{"formula": "Ga2PBi", "sg": "I-42d", "case": "(110) surface, 8.3 Å film", "xc": "HISS", "VBM depth below vacuum [eV]": 5.1}
{"formula": "ordered Mg0.25Cd0.25Hg0.5Te(11-20)", "sg": "No. 160", "case": "6.9 Å thick film", "xc": "HSE12", "VBM depth below vacuum [eV]": 5.7}
{"formula": "FrK2NbO4(100)", "sg": "No. 121", "case": "16.2 Å thick film", "xc": "DFT (PBEsol)", "remark": "doubtful: the cell isn't fully relaxed", "VBM depth below vacuum [eV]": 5.4}
{"formula": "ordered Ga0.6Al0.4P0.2As0.8(010)", "sg": "No. 8", "case": "6.0 Å thick film", "xc": "r2SCAN meta-GGA", "VBM depth below vacuum [eV]": 5.5}
{"formula": "SnGe2(001)", "sg": "No. 74", "case": "slab thickness 6.0 Å, H-passivated", "xc": "DFT (PBEsol)", "VBM depth below vacuum [eV]": 4.4}
{"formula": "MgCu2SiSSe3(010)", "sg": "No. 8", "case": "11.9 Å thick film", "xc": "r2SCAN meta-GGA", "VBM depth below vacuum [eV]": 5.6}
{"formula": "Mg5CdS6(010)", "sg": "No. 12", "case": "16.6 Å thick film", "xc": "WC", "VBM depth below vacuum [eV]": 4.7}
{"formula": "PbCd2SeTe2", "sg": "Cm", "case": "(010) surface, 9.0 Å film", "xc": "r2SCAN meta-GGA", "VBM depth below vacuum [eV]": 5.2}
{"formula": "PdPS", "sg": "No. 60", "case": "two-dimensional structure, N = 2 layers", "xc": "r2SCAN+D3(BJ)", "VBM depth below vacuum [eV]": 5.9}
{"formula": "ordered Cd0.25Hg0.75Se0.5Te0.5(11-20)", "sg": "No. 160", "case": "11.2 Å thick film", "xc": "DFT (PBEsol)", "VBM depth below vacuum [eV]": 5.1}
{"formula": "MgMoF6", "sg": "No. 12", "case": "two-dimensional structure, 1 layer thick", "xc": "HSE06+D3", "VBM depth below vacuum [eV]": 7.7}
{"formula": "CuInS2", "case": "(010) thin film, ca. 8 Å thick, in the ordered crystal's own setting", "xc": "DFT (PBEsol)", "VBM depth below vacuum [eV]": 5.2}
{"formula": "Ba2AgAuAs2", "sg": "P-6m2", "case": "(11-20) surface, 4.5 Å film", "xc": "HSE06 hybrid DFT", "VBM depth below vacuum [eV]": 3.5}
{"formula": "Sb2SSe2", "sg": "No. 166", "case": "two-dimensional structure, 1 layer thick", "xc": "r2SCAN+D4", "VBM depth below vacuum [eV]": 5.6}
{"formula": "Cs2BaCd2Te4(010)", "sg": "No. 12", "case": "4.7 Å thick film", "xc": "r2SCAN meta-GGA", "VBM depth below vacuum [eV]": 4.4}
{"formula": "BaMgAsF(100)", "sg": "No. 129", "case": "8.7 Å thick film", "xc": "HSE06 hybrid DFT", "VBM depth below vacuum [eV]": 4.0}
{"formula": "BaCuSb(11-20)", "sg": "No. 194", "case": "6.8 Å thick film", "xc": "r2SCAN meta-GGA", "VBM depth below vacuum [eV]": 3.6}
{"formula": "ordered Mg0.4Cd0.2Zn0.4Te(100)", "sg": "No. 119", "case": "8.9 Å thick film", "xc": "HSE06 hybrid DFT", "VBM depth below vacuum [eV]": 5.9}
{"formula": "ordered Ga0.5Al0.5P0.5As0.5(11-20)", "sg": "No. 156", "case": "7.8 Å thick film", "xc": "HSE06 hybrid DFT", "VBM depth below vacuum [eV]": 5.9}
{"formula": "In2S2Se", "sg": "No. 166", "case": "two-dimensional structure, N = 2 layers", "xc": "HSEsol", "remark": "doubtful: the cells may differ in a second way, such as a distortion that only some of them made, so their differences needn't come from the stated change", "VBM depth below vacuum [eV]": 6.9}
{"formula": "BiIn3Te6", "sg": "P21/m", "case": "sheet, 1 layer", "xc": "v2-sregTM", "VBM depth below vacuum [eV]": 4.6}
{"formula": "ordered InP0.2As0.4Sb0.4(100)", "sg": "No. 44", "case": "8.8 Å thick film", "xc": "r2SCAN meta-GGA", "VBM depth below vacuum [eV]": 5.0}
{"formula": "CdI2", "case": "Hg atom occupying a Cd lattice site in a sheet, 1 in every 12 substituted", "xc": "rev-vdW-DF2", "VBM depth below vacuum [eV]": 6.5}
{"formula": "ordered Sr0.5Ca0.5ZnSn(11-20)", "sg": "No. 156", "case": "9.3 Å thick film", "xc": "TASK", "VBM depth below vacuum [eV]": 2.9}
{"formula": "MgPbBr4", "sg": "No. 10", "case": "two-dimensional structure, N = 2 layers", "xc": "DFT-LDA", "VBM depth below vacuum [eV]": 6.8}
{"formula": "Sn2InSbTe5", "sg": "No. 4", "case": "two-dimensional structure, N = 2 layers", "xc": "HISS+SOC", "VBM depth below vacuum [eV]": 4.8}
{"formula": "AcAt3(0001)", "sg": "No. 176", "case": "12.3 Å thick film", "xc": "HSE06 hybrid DFT", "VBM depth below vacuum [eV]": 6.1}
{"formula": "Li2TlCl3", "sg": "Immm", "case": "(010) surface, 12.8 Å film", "xc": "HSE06 hybrid DFT", "VBM depth below vacuum [eV]": 7.1}
{"formula": "MnSn2O2Cl2", "sg": "No. 12", "case": "two-dimensional structure, N = 2 layers", "xc": "rVV10", "remark": "not the ground state", "VBM depth below vacuum [eV]": 4.8}
{"formula": "SnSi8C(11-20)", "sg": "No. 160", "case": "5.6 Å thick film", "xc": "HISS", "VBM depth below vacuum [eV]": 4.8}
{"formula": "LiAlSe2", "sg": "Pna21", "case": "(010) surface, 16.5 Å film", "xc": "MGGAC", "VBM depth below vacuum [eV]": 6.8}
{"formula": "ordered Ga0.5Al0.5Se0.5S0.5", "sg": "No. 156", "case": "two-dimensional structure, 1 layer thick", "xc": "vdW-DF3-opt1", "remark": "doubtful", "VBM depth below vacuum [eV]": 5.6}